| crystal | symmetry | system | functional | result |
|---|---|---|---|---|
| Sc3Hf2ZrRu6 | Immm | - | r²SCAN+rVV10 | ΔHf -0.75 eV atom⁻¹ |
| CoPt5Fe2 | #139 | - | BEEF-vdW | volume per atom 14.6 Å³ per atom |
| ordered Sc0.5Al0.5N | #141 | at 4 gigapascals | TM | volume per atom 9.8 Å³ per atom |
| TiRuRhSn | #216 | - | r²SCAN-L | ΔHf -0.56 eV atom⁻¹ |